| compound | space group | system | measured | functional | remark | result |
|---|---|---|---|---|---|---|
| intermetallic RhCuAl₄ | I422 | - | - | PET-MAD-S 1.6 (machine-learned potential) | - | wavenumber of the lowest-lying optical phonon at the Brillouin zone centre (negative if imaginary) 140.1 cm⁻¹ |
| Cd2SbAuTe5 | P3m1 | neutral antisite Te on the Au sublattice, 36-atom supercell | - | LDA | - | DOS near E_F (about ±0.4 eV) 0.416 states/eV per atom |
| HfTiSi4 | F222 | - | - | MACE-MPA-0 (machine-learned potential) | - | compression modulus 154 GPa |
| cesium hexabromoplatinate | - | film, in (110) orientation,, about 8 Å thick, with fluorine in place of the outermost bromine | - | HSE06 | - | ionization potential (IP) 6.80 eV |
| C15 Ir₂Ca | - | neutral interstitial B atom (Bᵢ), calcium-rich, 24 atoms/cell | - | PBE | doubtful: it includes the strain energy of another functional's geometry | defect formation energy 1.76 eV |
| Pt₂STe | R3m | freestanding sheet, 4 layers thick | - | PBE+D3(BJ) | - | mean NN distance 2.467 angstrom; thickness t measured between outermost atomic centres 23.21 angstrom; average interlayer distance d 6.426 angstrom |
| Mg₂Rb₂Br₃I₃ | P-6m2 | - | - | BLYP+D3 | - | compression modulus 21 GPa |
| SnGeO₄ | I4₁md | - | - | HSE06@PBE | - | computed smallest direct gap 2.853 eV |
| KNaTe (potassium sodium telluride) | Pnma | (001) slab, 4.6 Å thick | - | r²SCAN | - | computed E_gap 2.34 eV |
| SnWTe₃Se | C2/m | - | - | PBEsol | - | E_f -0.06 eV atom⁻¹ |
| intermetallic SrLaBi | I4/mmm | - | - | PET-MAD-S 1.6 (machine-learned potential) | - | cell volume per atom 36.3 Å³ per atom |
| rutile stannic oxide(100) | - | 12.1 Å thick | SnO2 (P42/mnm): electron affinity = 5 eV | HSE06@PBE | - | CBM depth below vacuum 6.54 eV |
| InScNBi | P3m1 | - | - | PW91 | - | computed E_gap 0.00 eV |
| PbSiO4 | Pmn21 | (100) surface, 6.0 Å film | - | LDA | - | E_surf 0.59 J/m^2 |
| GeBi₂I₂ | R-3m | - | - | LDA | doubtful | DOS near E_F (about ±0.2 eV) 0.038 states/eV per atom |
| MoWSTe₃ | P3m1 | neutral Mo monovacancy (VMo), 24-atom cell, μ_i = μ_i(pure element) | - | rVV10 | - | defect formation energy 3.20 eV |
| MoWSeTe₃ | P3m1 | neutral Se antisite on the Te site (SeTe) (site 2 of 3), 24-site supercell | - | PBE0@PBE | - | computed largest gap near E_F 1.642 eV; computed highest occupied to lowest unoccupied eigenvalue gap 1.642 eV |
| Ga₂InAsP₂ | Cc | - | - | AM05 | - | computed E_gap 0.98 eV |
| molybdenum ditelluride | - | Re-for-Mo substitution (ReMo) in a sheet, 25% Re-doped | - | PBE | - | WF 3.81 eV |
| Fe8Co5Ni3 | P2/m | Ga substituting for Co (next to 1 Co, 8 Fe and 3 Ni), 1 in 10 | - | r²SCAN | - | DOS near E_F (about ±0.4 eV) 0.783 states/eV per atom; near-E_F spin polarization -64.14 %; total spin magnetic moment of the cell 61.9 Bohr magnetons; largest local magnetic moment (spin contribution) 2.830 Bohr magnetons |
| Ru2GeSi | P21 | (001) surface, 14.5 Å film | - | LAK | - | WF 4.45 eV |
| Ga2Al2P3Sb | R3m | neutral Sb vacancy, 32-atom cell, from the pure elements | - | PET-MAD-S 1.6+D3(BJ) (machine-learned potential) | - | defect formation energy 2.02 eV |
| rutile germania(100) | - | 8.9 Å thick | - | revPBE+D3(BJ) | - | ionization potential (IP) 8.32 eV |
| Si₆Ge₅Sn | P3m1 | - | - | PBEsol0 | - | computed largest gap near E_F 0.961 eV; computed highest occupied to lowest unoccupied eigenvalue gap 0.961 eV |